amorphous SiO2 surface with OH at an areal density of 4.1 nm⁻², C atom (in a molecule with no bond to the surface; bonded to H and 2 N) of intact adsorbed imidazole, coverage 0.69 per nm² by HSE06 ΔSCF on r2SCAN+rVV10 geometries (remark: not checked against measurements; one small patch, and a learned potential made the glass; the surface is metastable, as it has a lower form) -> core-level C 1s binding-energy shift (relative to C bonded to H and 2 N in gaseous imidazole) -0.09 eV